Simulation summary

| formula | space group | case | theory | density of states within about 0.4 eV of the Fermi energy [states/eV per atom] |
|---|---|---|---|---|
| tetragonal ZnGa8Al2 | P4/mmm | neutral aluminum monovacancy, 33-site supercell | GGA-PBEsol | 0.388 |
| trigonal Sc3Zr3MnAs2 | P31m | neutral zirconium interstitial, 27-site supercell | LDA | 0.950 |